First-principles data

Y0.75In0.25TaO4 in P2/c, random alloy
functional: r²SCAN
E_form: -3.31 eV/atom